Calculated properties

| compound | system | method | remark | result |
|---|---|---|---|---|
| amorphous InGaZnO4 (a-InGaZnO4) | In atom (neighbours O at 2.08, 2.10, 2.13, 2.23 and 2.27 Å; nearest metal Ga at 3.04 Å; 2.17 Å from the defect) at an O vacancy (charge +1; the missing O was bonded to 3 In and 1 Zn; nearest metals Zn at 1.8 Å, In at 2.2 Å, In at 2.4 Å, In at 2.5 Å and Zn at 3.0 Å) | r2SCAN meta-GGA | not checked against measurements; a learned potential made the glass; this method's Ga and In couplings were 30 to 70% too small in two measured radicals; the isotropic part lacks core polarization; this form is never the stable one in HSE06 | isotropic hyperfine interaction with the indium-115 nucleus 647 MHz; smallest-magnitude eigenvalue of the In-115 hyperfine matrix 603 MHz; principal ¹¹⁵In hyperfine coupling constant of intermediate magnitude 610 MHz; ¹¹⁵In hyperfine interaction along the principal axis of strongest coupling 729 MHz |
| amorphous In-Ga-Zn-O (In:Ga:Zn = 3:1:1) | In atom (neighbours O at 2.09, 2.13, 2.17, 2.18, 2.21 and 2.55 Å; nearest metal In at 3.13 Å; 5.32 Å from the defect) at an O vacancy (charge +1; the missing O was bonded to 4 In; nearest metals In at 2.1 Å, In at 2.2 Å, In at 2.5 Å, In at 2.6 Å and In at 3.6 Å) | r2SCAN meta-GGA | not checked against measurements; a learned potential made the glass; the structure isn't a minimum in HSE06; this method's Ga and In couplings were 30 to 70% too small in two measured radicals; the isotropic part lacks core polarization; this form is never the stable one in HSE06 | isotropic hyperfine interaction with the indium-115 nucleus 56.3 MHz; smallest-magnitude eigenvalue of the In-115 hyperfine matrix 54.8 MHz; principal ¹¹⁵In hyperfine coupling constant of intermediate magnitude 54.9 MHz; ¹¹⁵In hyperfine interaction along the principal axis of strongest coupling 59.1 MHz |
| amorphous In-Ga-Zn-O (In:Ga:Zn = 2:1:3) | In atom (neighbours O at 2.07, 2.10, 2.15 and 2.25 Å; nearest metal Zn at 2.95 Å; 1.9 Å from the defect) with the most spin in its sphere at an O vacancy (charge +1; the missing O was bonded to 2 In, 1 Ga and 1 Zn; nearest metals In at 1.9 Å, Zn at 2.2 Å, Ga at 2.3 Å, In at 2.8 Å and Zn at 3.7 Å) | LAK on r2SCAN geometries | not checked against measurements; a learned potential made the glass; the isotropic part lacks core polarization; this form is never the stable one in HSE06 | isotropic hyperfine interaction with the indium-115 nucleus 2636 MHz; smallest-magnitude eigenvalue of the In-115 hyperfine matrix 2545 MHz; principal ¹¹⁵In hyperfine coupling constant of intermediate magnitude 2550 MHz; ¹¹⁵In hyperfine interaction along the principal axis of strongest coupling 2813 MHz |
| amorphous In-Ga-Zn-O (In:Ga:Zn = 1:1:2) | In atom (neighbours O at 2.03, 2.06, 2.13 and 2.14 Å; nearest metal Zn at 3.12 Å; 2.73 Å from the defect) at an O vacancy (charge +1; the missing O was bonded to 3 In and 1 Zn; nearest metals Zn at 1.9 Å, In at 2.1 Å, In at 2.4 Å, In at 2.7 Å and Zn at 3.6 Å) | LAK on r2SCAN geometries | not checked against measurements; a learned potential made the glass; it may ionize in a larger cell; the isotropic part lacks core polarization; this form is never the stable one in HSE06 | isotropic hyperfine interaction with the indium-115 nucleus 113 MHz; smallest-magnitude eigenvalue of the In-115 hyperfine matrix 111 MHz; principal ¹¹⁵In hyperfine coupling constant of intermediate magnitude 113 MHz; ¹¹⁵In hyperfine interaction along the principal axis of strongest coupling 115 MHz |
| a-InZnO (In:Zn = 1:2) | In atom (neighbours O at 2.11, 2.15, 2.17, 2.19 and 2.20 Å; H at 2.39 Å; nearest metal In at 3.28 Å; 2.39 Å from the defect) at interstitial H (charge 0; as H on metal; nearest metals Zn at 1.7 Å, In at 2.4 Å, Zn at 2.8 Å, In at 2.9 Å and Zn at 3.1 Å) | r2SCAN meta-GGA | a learned potential made the glass; the structure isn't a minimum in HSE06; this method's Ga and In couplings were 30 to 70% too small in two measured radicals; the isotropic part lacks core polarization; this form is never the stable one in HSE06 | isotropic hyperfine interaction with the indium-115 nucleus -100 MHz; smallest-magnitude eigenvalue of the In-115 hyperfine matrix -90.0 MHz; principal ¹¹⁵In hyperfine coupling constant of intermediate magnitude -105 MHz; ¹¹⁵In hyperfine interaction along the principal axis of strongest coupling -105 MHz |
| a-InGaO (In:Ga = 1:1) | In atom (neighbours O at 2.05, 2.05, 2.10, 2.19 and 2.58 Å; nearest metal Ga at 3.18 Å; 4.23 Å from the defect) at an O vacancy (charge +1; the missing O was bonded to 3 In and 1 Ga; nearest metals In at 1.9 Å, In at 2.1 Å, Ga at 2.4 Å, In at 2.6 Å and In at 3.8 Å) | LAK on r2SCAN geometries | not checked against measurements; a learned potential made the glass; the isotropic part lacks core polarization; this form is never the stable one in HSE06 | isotropic hyperfine interaction with the indium-115 nucleus 82.0 MHz; smallest-magnitude eigenvalue of the In-115 hyperfine matrix 76.0 MHz; principal ¹¹⁵In hyperfine coupling constant of intermediate magnitude 77.0 MHz; ¹¹⁵In hyperfine interaction along the principal axis of strongest coupling 92.0 MHz |
| amorphous In-Ga-Zn-O (In:Ga:Zn = 1:2:1) | In atom (neighbours O at 2.10, 2.12, 2.15, 2.17, 2.20 and 2.37 Å; nearest metal Zn at 2.89 Å; 5.36 Å from the defect) at an O vacancy holding one H (charge 0; as H on metal; the missing O was bonded to 2 In and 1 Ga; nearest metals Zn at 1.7 Å, Ga at 1.9 Å, In at 2.4 Å, In at 2.5 Å and In at 3.8 Å) | r2SCAN meta-GGA | not checked against measurements; a learned potential made the glass; it may ionize in a larger cell; this method's Ga and In couplings were 30 to 70% too small in two measured radicals; the isotropic part lacks core polarization; this form is never the stable one in HSE06 | isotropic hyperfine interaction with the indium-115 nucleus 198 MHz; smallest-magnitude eigenvalue of the In-115 hyperfine matrix 193 MHz; principal ¹¹⁵In hyperfine coupling constant of intermediate magnitude 194 MHz; ¹¹⁵In hyperfine interaction along the principal axis of strongest coupling 206 MHz |
| amorphous In-Ga-Zn-O (In:Ga:Zn = 1:3:2) | In atom (neighbours O at 2.05, 2.07, 2.14, 2.15 and 2.40 Å; nearest metal In at 3.35 Å; 4.3 Å from the defect) at an O vacancy (charge +1; the missing O was bonded to 2 Ga and 1 Zn; nearest metals Ga at 1.7 Å, Ga at 1.8 Å, Zn at 2.0 Å, Ga at 2.7 Å and Zn at 3.4 Å) | r2SCAN meta-GGA | not checked against measurements; a learned potential made the glass; this method's Ga and In couplings were 30 to 70% too small in two measured radicals; the isotropic part lacks core polarization; this form is never the stable one in HSE06 | isotropic hyperfine interaction with the indium-115 nucleus 48.6 MHz; smallest-magnitude eigenvalue of the In-115 hyperfine matrix 47.4 MHz; principal ¹¹⁵In hyperfine coupling constant of intermediate magnitude 47.7 MHz; ¹¹⁵In hyperfine interaction along the principal axis of strongest coupling 50.8 MHz |
| a-InZnO (In:Zn = 1:1) | In atom (neighbours O at 2.13, 2.14, 2.16, 2.20, 2.31 and 2.43 Å; nearest metal Zn at 3.11 Å; 4.53 Å from the defect) at an O vacancy (charge +1; the missing O was bonded to 3 In and 1 Zn; nearest metals In at 2.1 Å, In at 2.5 Å, Zn at 2.6 Å, In at 2.9 Å and Zn at 3.4 Å) | HSE06 on r2SCAN geometries | not checked against measurements; a learned potential made the glass; it may ionize in a larger cell; this method's Ga and In couplings were 30 to 70% too small in two measured radicals; the isotropic part lacks core polarization; this form is never the stable one in HSE06 | isotropic hyperfine interaction with the indium-115 nucleus 102 MHz; smallest-magnitude eigenvalue of the In-115 hyperfine matrix 99.0 MHz; principal ¹¹⁵In hyperfine coupling constant of intermediate magnitude 100 MHz; ¹¹⁵In hyperfine interaction along the principal axis of strongest coupling 108 MHz |
| a-InZnO (In:Zn = 1:3) | In atom (neighbours O at 2.12, 2.13, 2.21, 2.24 and 2.25 Å; nearest metal Zn at 2.90 Å; 4.15 Å from the defect) at an O vacancy (charge +1; the missing O was bonded to 1 In and 3 Zn; nearest metals Zn at 1.8 Å, Zn at 2.0 Å, Zn at 2.4 Å, In at 2.6 Å and Zn at 3.1 Å) | r2SCAN meta-GGA | not checked against measurements; a learned potential made the glass; it may ionize in a larger cell; this method's Ga and In couplings were 30 to 70% too small in two measured radicals; the isotropic part lacks core polarization; this form is never the stable one in HSE06 | isotropic hyperfine interaction with the indium-115 nucleus 91.0 MHz; smallest-magnitude eigenvalue of the In-115 hyperfine matrix 89.8 MHz; principal ¹¹⁵In hyperfine coupling constant of intermediate magnitude 89.9 MHz; ¹¹⁵In hyperfine interaction along the principal axis of strongest coupling 93.1 MHz |
| amorphous In-Ga-Zn-O (In:Ga:Zn = 4:1:1) | metal with the most spin at an O vacancy holding one H (charge 0; with one electron trapped on metals) | HSE06 on r2SCAN geometries | not checked against measurements; a learned potential made the glass; this method's Ga and In couplings were 30 to 70% too small in two measured radicals; the isotropic part lacks core polarization; such forms are almost never the stable ones; some sites may ionize in a larger cell; some sites aren't minima in HSE06 | isotropic ¹¹⁵In hyperfine coupling (mean over 4 sites where that is In) 3033 MHz; minimum ¹¹⁵In a_iso across the 4 sites where that metal is indium 1728 MHz; maximum ¹¹⁵In a_iso across the 4 sites where that metal is indium 4863 MHz; scatter (1σ) of the isotropic ¹¹⁵In hyperfine coupling (over 4 sites where that is In) 1519 MHz |
| amorphous In-Ga-Zn oxide (In:Ga:Zn = 3:1:2) | In atom (neighbours O at 2.08, 2.09, 2.12, 2.19 and 2.33 Å; nearest metal Ga at 3.15 Å; 2.22 Å from the defect) at an O vacancy (charge +1; the missing O was bonded to 4 In; nearest metals In at 1.9 Å, In at 2.2 Å, In at 2.3 Å, In at 2.4 Å and Ga at 3.4 Å) | HSE06 on r2SCAN geometries | not checked against measurements; a learned potential made the glass; it may ionize in a larger cell; this method's Ga and In couplings were 30 to 70% too small in two measured radicals; the isotropic part lacks core polarization | isotropic hyperfine interaction with the indium-115 nucleus 113 MHz; smallest-magnitude eigenvalue of the In-115 hyperfine matrix 106 MHz; principal ¹¹⁵In hyperfine coupling constant of intermediate magnitude 109 MHz; ¹¹⁵In hyperfine interaction along the principal axis of strongest coupling 124 MHz |
| a-InGaO (In:Ga = 1:2) | In atom (neighbours O at 2.11, 2.15, 2.21, 2.23, 2.24 and 2.26 Å; nearest metal Ga at 2.96 Å; 4.46 Å from the defect) at an O vacancy holding two H (charge +1; as H2; the missing O was bonded to 4 Ga; nearest metals Ga at 1.9 Å, Ga at 2.2 Å, Ga at 2.3 Å, Ga at 2.3 Å and Ga at 3.3 Å) | LAK on r2SCAN geometries | not checked against measurements; a learned potential made the glass; the isotropic part lacks core polarization; this form is never the stable one in HSE06 | isotropic hyperfine interaction with the indium-115 nucleus 29.3 MHz; smallest-magnitude eigenvalue of the In-115 hyperfine matrix 27.5 MHz; principal ¹¹⁵In hyperfine coupling constant of intermediate magnitude 27.8 MHz; ¹¹⁵In hyperfine interaction along the principal axis of strongest coupling 32.7 MHz |
| a-InGaO (In:Ga = 3:1) | In atom (neighbours O at 2.06, 2.11, 2.18, 2.26, 2.31 and 2.57 Å; nearest metal In at 3.08 Å; 4.98 Å from the defect) at an O vacancy (charge +1; the missing O was bonded to 1 In and 2 Ga; nearest metals Ga at 1.7 Å, Ga at 2.2 Å, In at 2.2 Å, In at 3.2 Å and Ga at 3.2 Å) | LAK on r2SCAN geometries | not checked against measurements; a learned potential made the glass; the isotropic part lacks core polarization; this form is never the stable one in HSE06 | isotropic hyperfine interaction with the indium-115 nucleus 93.0 MHz; smallest-magnitude eigenvalue of the In-115 hyperfine matrix 91.0 MHz; principal ¹¹⁵In hyperfine coupling constant of intermediate magnitude 91.0 MHz; ¹¹⁵In hyperfine interaction along the principal axis of strongest coupling 98.0 MHz |
| amorphous In-Ga-Zn-O (In:Ga:Zn = 2:3:1) | In atom (neighbours O at 2.06, 2.10, 2.20, 2.20, 2.45 and 2.48 Å; nearest metal Ga at 3.01 Å; 5.13 Å from the defect) at an O vacancy (charge +1; the missing O was bonded to 1 In and 2 Ga; nearest metals Ga at 1.8 Å, In at 2.3 Å, Ga at 2.6 Å, Ga at 3.4 Å and Ga at 3.8 Å) | r2SCAN meta-GGA | not checked against measurements; a learned potential made the glass; this method's Ga and In couplings were 30 to 70% too small in two measured radicals; the isotropic part lacks core polarization; this form is never the stable one in HSE06 | isotropic hyperfine interaction with the indium-115 nucleus 77.4 MHz; smallest-magnitude eigenvalue of the In-115 hyperfine matrix 75.2 MHz; principal ¹¹⁵In hyperfine coupling constant of intermediate magnitude 75.6 MHz; ¹¹⁵In hyperfine interaction along the principal axis of strongest coupling 81.3 MHz |
| amorphous In-Ga-Zn-O (In:Ga:Zn = 2:1:1) | In atom (neighbours O at 2.07, 2.11, 2.12, 2.18 and 2.19 Å; nearest metal In at 3.08 Å; 4.95 Å from the defect) at an O vacancy (charge +1; the missing O was bonded to 2 In and 2 Zn; nearest metals Zn at 2.2 Å, In at 2.2 Å, In at 2.3 Å, Zn at 2.5 Å and Zn at 3.5 Å) | r2SCAN meta-GGA | not checked against measurements; a learned potential made the glass; it may ionize in a larger cell; this method's Ga and In couplings were 30 to 70% too small in two measured radicals; the isotropic part lacks core polarization; this form is never the stable one in HSE06 | isotropic hyperfine interaction with the indium-115 nucleus 98.0 MHz; smallest-magnitude eigenvalue of the In-115 hyperfine matrix 97.0 MHz; principal ¹¹⁵In hyperfine coupling constant of intermediate magnitude 97.0 MHz; ¹¹⁵In hyperfine interaction along the principal axis of strongest coupling 101 MHz |
| a-InZnO (In:Zn = 1:5) | In atom (neighbours O at 2.15, 2.16, 2.22 and 2.23 Å; nearest metal Zn at 2.93 Å; 1.97 Å from the defect) with the most spin in its sphere at an O vacancy (charge +1; the missing O was bonded to 3 In; nearest metals In at 2.0 Å, In at 2.0 Å, In at 2.2 Å, Zn at 3.2 Å and Zn at 3.2 Å) | r2SCAN meta-GGA | not checked against measurements; a learned potential made the glass; it may ionize in a larger cell; this method's Ga and In couplings were 30 to 70% too small in two measured radicals; the isotropic part lacks core polarization; this form is never the stable one in HSE06 | isotropic hyperfine interaction with the indium-115 nucleus 2264 MHz; smallest-magnitude eigenvalue of the In-115 hyperfine matrix 2206 MHz; principal ¹¹⁵In hyperfine coupling constant of intermediate magnitude 2209 MHz; ¹¹⁵In hyperfine interaction along the principal axis of strongest coupling 2378 MHz |